DFT results

crystal & symmetry & system & theory & result \\
\hline
Ga6TeSe2S3 & P3m1 & +0.5% uniaxial strain along [1-100] & rev-vdW-DF2 & E$_{strain}$ 0.128 meV atom⁻¹; longitudinal stress in uniaxial tension (+) or compression (−) 0.419 GPa \\
SnCs$_2$Cl$_4$I$_2$ & I4/mmm, #139 & - & HSEsol & calculated min. direct gap 2.255 eV \\